formula; case; theory; remark; result
Sc at an Al site of the [1-10] Σ3 (112) symmetric tilt grain boundary in ordered L1_2 Al3Sc; Γ = 1/1.64 nm⁻² (antisite atoms); RPBE; not checked against measurements; segregation energy at the most stable site, relative to a substitutional site in bulk Al3Sc (negative = favorable segregation) -1.57 eV
outward diffusion of N at the ferromagnetic Co(0001) surface; 2.1 N atoms/nm², from its most stable site 2.15 to 4.3 Å deep to that up to 2.15 Å deep; r²SCAN+rVV10 on rescaled rev-vdW-DF2 geometries; -; overall activation barrier Ea (not ZPE-corrected) 1.74 eV
an isolated pair of neutral P and Ru atoms; lowest electronic state found, relative to the separate atoms; scalar-relativistic CCSD(T); not checked against measurements; "interatomic potential energy U(r) at r = 1.1 Å 60.92 eV; interatomic potential energy U(r) at r = 1.2 Å 36.43 eV; interatomic potential energy U(r) at r = 1.3 Å 21.10 eV; interatomic potential energy U(r) at r = 1.4 Å 11.41 eV; interatomic potential energy U(r) at r = 1.5 Å 5.251 eV; interatomic potential energy U(r) at r = 1.6 Å 1.420 eV"
InGaZnO4 with an amorphous structure; "O atom (bonded to 1 In, 2 Ga and 1 Zn; 3.41 Å from the defect) at interstitial H (charge -1; as a hydroxyl; nearest metals Zn at 2.5 Å, Zn at 2.5 Å, Ga at 2.7 Å, In at 2.9 Å and Ga at 3.0 Å)"; r²SCAN; "such values missed their lab check; a learned potential made the glass; it may ionize in a larger cell; metals trap two of the electrons, and in HSE06 such forms are almost never as stable as charge +1"; "C_Q(¹⁷O) -3.09 MHz; quadrupolar asymmetry parameter ηQ 0.65"
ε1-Cu3Ge; b > c > a; r²SCAN + Boltzmann transport with electron-phonon scattering; this method missed its lab check; "ρa(295 K), phonon-limited 6.16 uOhm cm; phonon-limited electrical resistivity along b at 295 K 7.48 uOhm cm; ρph along the c axis at 295 K 9.21 uOhm cm; electron-phonon resistivity ρe-ph at 295 K (inverse of the orientationally averaged conductivity) 7.41 uOhm cm; λ_mfp at 295 K, from ρλ/ρe-ph 12.8 nm"
interfacial Mg in the Cu(111)/N-TaN(0001) coincidence interface (N-terminated TaN, WC structure type); one impurity atom per 0.66 nm², near-coincidence match of 4:3 surface cells, in-plane rotation 30°, misfit accommodated by straining TaN -0.6% and -0.6%; PBEsol; "the same calculation in r2SCAN missed its lab check; an idealized interface, with no sites tried inside the TaN; the fracture surfaces are metastable"; effect of solute on work of separation, per solute atom, Rice-Wang (positive = cohesion-enhancing, negative = embrittling), TaN-side fracture surface carrying the solute -0.99 eV
one W atom on free-standing pristine hexagonal bilayer SiO2; at its deepest site; r²SCAN+rVV10; a lower site may be missing; "vertical distance from the sheet midplane 2.54 angstrom; electrons lost by W according to Bader charge analysis 1.20 e; Hirshfeld-partitioned spin magnetization on W 1.85 μB; N↑ − N↓ 2 μB; shortest W-O distance 1.92 angstrom; shortest W-Si distance 2.49 angstrom"
the aqueous equilibrium [Ti(OH)4(H2O)2] + C4H6O5 ⇌ [Ti(C4H3O5)(OH)(H2O)2] + 3 H2O; ligand, in any protonation state: L-malate; ωB97M-V/SMD//B3LYP-D4 with 12 explicit outer waters plus a DLPNO-CCSD(T) correction found without them; not checked against measurements, and ωB97M-V/SMD's mean absolute error on binding constants is 1.8 log units; log10 equilibrium constant (25 °C) 13.0